DFT results

Calculations on a neutral Hf vacancy in Hf2YBa3O9 (No. 164) (periodic cell with 30 atoms) with DFT (LDA) yield a near-Fermi-level density of states (DOS, window half-width ≈ 0.4 eV) of 0.985 states/eV per atom. Calculations on MnK2F5 (No. 123) with DFT-PBEsol (remark: not the ground state) yield a bulk modulus B0 of 24 GPa. Calculations on Cd5SeTe4 (I-4) with DFT (r2SCAN) yield a ΔHf of -0.60 eV per atom. Calculations on Zn2AuMg (100) (No. 119) (6.1 Å slab) with hybrid DFT (HSE06) yield a calculated Eg of 0.00 eV. With rVV10, we obtain for a sheet of SnGeS2Se2 (P21/m) (4 layers) (remark: doubtful: the cell may not be fully relaxed) an E_vac − E_VBM of 5.97 eV. With HISS, we obtain for a slab cut parallel to the (101) plane of Cu2Pd3V (~13 Å thick ({301} of the parent tetragonal lattice), outermost Cu replaced by Au) a work function of 4.66 eV. Calculations on a neutral As-on-In antisite (site 6 of 6) in In6P2As3Sb (No. 1) (24-site supercell, all Δμ = 0 relative to the elemental phases) with r²SCAN+D3(BJ) yield an E_form of 2.01 eV. With DFT (r2SCAN), we obtain for perovskite GaYO3 a hole effective mass mh* harmonically averaged over directions of 1.214 m₀. With DFT-PBEsol, we obtain for a neutral Ni vacancy in PdNiCuIn2 (P3m1) (30-atom cell, from the pure elements) an E_form of 0.00 eV. With DFT (r2SCAN), we obtain for Sr9Al8SnSi18 (P1) (middle pair) a shortest Sn···Sn pair distance d_min of 4.207 angstrom. Calculations on Mg-site Al in AgMgCl3 (No. 162) (1 out of 6) with DFT-PBEsol yield an energy of substitution of 2.75 eV. Calculations on the (110) surface of SrZrPd2 (P4/mmm) (4.8 Å film) with DFT (r2SCAN) (remark: doubtful) yield a near-Fermi-level density of states (DOS, window half-width ≈ 0.2 eV) of 0.675 states/eV per atom. With DFT (LDA), we obtain for Ga3In2AsSb4 (11-20) (No. 160) (6.6 Å slab) an EA of 4.58 eV. Calculations on Sn-site Sb in SnNbS2Se2 (No. 164) (1 out of 4) with r²SCAN+D3(BJ) yield an a of 3.591 angstrom, a unit-cell edge length c of 12.13 angstrom, an average distance from the dopant site to its 6 nearest neighbors of 2.609 angstrom and a volumetric strain based on volume per atom of 0.821 %. With DFT-PBEsol, we obtain for Ir8Ru (110) (No. 139) (17.2 Å slab) a near-Fermi-level density of states (DOS, window half-width ≈ 0.2 eV) of 0.897 states/eV per atom. Calculations on the (110) surface of MgIrRhAl (F-43m) (6.4 Å film) with DFT (LDA) (remark: doubtful: it includes the strain energy of another functional's geometry) yield a surface energy γ of 2.31 J/m2.